DFT results

Task: estimate the ωB97X-D3(BJ) result for gaseous Mo(CO)5(NMe3)⁻ (doublet, in loosely held pieces, anion of: pentacarbonyl(trimethylamine)molybdenum).
Answer: stockholder (Hirshfeld) charge on Mo 0.14 e and Hirshfeld spin population on the Mo atom 0.28

Task: estimate the ωB97X-D3(BJ) result for gaseous MoCl5(py)⁻ (triplet, anion of: pentachloro(pyridine)molybdenum).
Answer: stockholder (Hirshfeld) charge on Mo 0.52 e, algebraically smallest Hirshfeld charge of an individual chlorine atom -0.37 e, most positive stockholder (Hirshfeld) charge of any Cl atom -0.26 e, Hirshfeld charge of the py ligand 0.04 e, Hirshfeld spin population on the Mo atom 1.64 and least positive Hirshfeld spin population of any chlorine atom 0.04